DFT results

HfTa₃Fe₅Sb₄ [R3m] by r²SCAN → magnetic moment per atom 0.2 μ_B/atom
Nb5TcNi2B6 [Cm], (10-1) surface, no spin by r²SCAN → surface energy 3.4 J/m2
CaB₂O₄ (calcium metaborate) [Pbcn] by PBE0 → theoretical band gap 7.8 eV
Cu2O3 [Fdd2] by r2SCAN+U → shear modulus G 55 GPa, Young's modulus E 141 GPa